- clean (111) surface of copper, Si atom (bonded to 2 H and 2 N, and to 2 Cu of the surface) of intact adsorbed SiH2(NEt2)2, adsorbate coverage of 0.67 per nm²: PBEsol ΔSCF on r²SCAN+rVV10 geometries (remark: not checked against measurements) core-level Si 2p3/2 binding-energy shift (relative to Si bonded to 2 H and 2 N in gaseous SiH2(NEt2)2, after adding the adsorbate-free surface's work function) -0.44 eV
- rhombohedral AlLaO3, F substituting for O adjacent to a La monovacancy, ground-state configuration in each charge state: HSEsol (remark: rough, as the host's stress is far from linear; the supercell may bias an open shell's anisotropy; not checked against measurements) lowest principal elastic dipole moment at charge 0 (positive sign: defect expands the lattice) -0.7 eV, intermediate eigenvalue of the elastic dipole tensor in charge state 0 (positive for lattice expansion) -0.2 eV, elastic dipole tensor, max. principal value (q = 0, > 0 for expansion) 0.8 eV
- Ge–Si bond cleavage in GeH2(SiH3)-SiH3 (a cluster model of SiGe) by F⁻ in aqueous solution, without additional explicit water molecules, etchant 1 mol L⁻¹, direct path (no adduct): PBE0-D3(BJ)/SMD//B3LYP-D4 (remark: this method missed its lab check; with so few waters the separated reactants lie too high, so the etchant seems too reactive) relative Gibbs energy of the pre-reactive complex (25 °C, separated reactants as zero) 17.3 kJ/mol, ΔG of the product complex vs. separated reactants (25 °C) 91.3 kJ/mol
- gaseous Co(CO)2(NO)(NH3), name: amminedicarbonyl(nitrosyl)cobalt: CCSD(T)//ωB97X-D3(BJ) (remark: not checked against measurements) ionization energy without geometry relaxation 7.36 eV, adiabatic ionization energy (AIE) 7.05 eV, adiabatic electron affinity for forming the anion as weakly bound fragments 0.92 eV, anion vertical detachment energy (anion consists of loosely bound fragments) 2.53 eV
- amorphous TiSi2O6, one triplet O2 molecule: transition-state theory on r²SCAN+rVV10 (remark: not checked against measurements; a learned potential made the glass; the search can miss sites where the gas takes an electron or reacts; uncertain by an order of magnitude or more; a real film may be far more permeable) log10 of the permeability coefficient in mol/(m·s·Pa) at infinite dilution and 25 °C, median over 5 simulation cells -27.8, log10 of the permeability coefficient in mol/(m·s·Pa) at infinite dilution and 200 °C, median over 5 simulation cells -23.2, log10 of the permeability coefficient in mol/(m·s·Pa) at infinite dilution and 400 °C, median over 5 simulation cells -20.8, log10 of the permeability coefficient in mol/(m·s·Pa) at infinite dilution and 900 °C, median over 5 simulation cells -18.3
- pristine (110) face of RuAl, ordered monolayer of the carboxylic acid C8H8O2 (R-COOH → RCOO* + ½ H2, R = benzyl), coverage 3.99 molecules nm⁻², 2 per surface cell: BEEF-vdW on rev-vdW-DF2 geometries (remark: not checked against measurements; r2SCAN+rVV10's magnetism here may be an artefact) reaction energy per molecule relative to the uncoated surface and gas-phase molecules (negative = favorable) -1.32 eV, work function of the bare surface 4.91 eV
- monoclinic O2Zr (space group P21/c, #14), Pt substituting for Zr, total magnetization (μB): 1 for q = +1, 0 for q = 0: DFT (r2SCAN) (remark: such energies were too low in their lab check) vertical emission energy for radiative electron capture at charge state +1 3.03 eV
- clean Si(111)(2×2), adatom–rest-atom model, Cl atom (bonded to Hf; Cl-Hf 2.37 Å; one of 2 alike) of intact adsorbed HfCl4, adsorbate coverage of 0.65 per nm²: r²SCAN+rVV10 (remark: the real surface's full reconstruction is left out; partly dissociated, with a bond stretched by over 18%; at best metastable, as a reacted form is lower) vertical offset Δz from the highest non-H atom of the pre-adsorption surface 1.7 Å